Q: What does r²SCAN give for La₂YMg₃Ir₂Pt (space group #38)?
A: The absorptive part of the interband relative permittivity at 0.5 eV is 72, the absorptive part of the interband relative permittivity at 0.75 eV is 59, the absorptive part of the interband relative permittivity at 1 eV is 45, the absorptive part of the interband relative permittivity at 1.25 eV is 33, the absorptive part of the interband relative permittivity at 1.5 eV is 25 and the absorptive part of the interband relative permittivity at 2 eV is 19.

Q: What does r²SCAN give for ordered Sr₀.₂Ca₀.₈Pd (space group #123)?
A: The volume is 22.2 Å³ per atom.

Q: What does r²SCAN give for FrPoF₆ (space group #166)?
A: The average volume of francium atoms by Bader partitioning is 40.7 Å3, the average volume of polonium atoms by Bader partitioning is 13.2 Å3 and the average volume of fluorine atoms by Bader partitioning is 18.7 Å3.

Task: estimate the r²SCAN result for Pd₃Ag₄ intermetallic (space group #71).
Answer: shear modulus 42.2 GPa, Young modulus 115 GPa, Poisson's ratio (μ) 0.36, ρ_calc 11 g cm⁻³, bulk modulus (K) 135 GPa and universal anisotropic index 1.6

Q: What does r²SCAN give for ScCuAu4Zn2 (space group R-3m)?
A: The E_f is -0.38 eV per atom.

Task: estimate the r²SCAN result for CaIrSiN (space group #129).
Answer: E_f -1.17 eV per atom

Q: What does r2SCAN+rVV10 give for K4ThPu3Se8 (space group R-3m)?
A: The spin polarization of the current is 100 %.

Task: estimate the r2SCAN+rVV10 result for C₁₁H₁₄O₈ (space group #4).
Answer: E_hull 244 meV/atom, atomization energy per atom 4.75 eV per atom and ρ_calc 1.49 g cm⁻³